Calculated properties

compound & symmetry & method & result \\
\hline
orthorhombic W$_3$Mo & Cmmm & WC & mean density of states in a window of roughly ±0.2 eV centred on E$_F$ 0.500 states/eV per atom; mean carrier speed at the Fermi energy 7.492 10⁵ m/s \\
tetragonal Ni$_2$CN & P4/mmm & vdW-DF-C09 & mean density of states in a window of roughly ±0.2 eV centred on E$_F$ 0.784 states/eV per atom; mean carrier speed at the Fermi energy 3.403 10⁵ m/s; Hill shear modulus 76.86 GPa; E$_{Hill}$ 212.0 GPa; C11 402.9 GPa; C12 277.6 GPa \\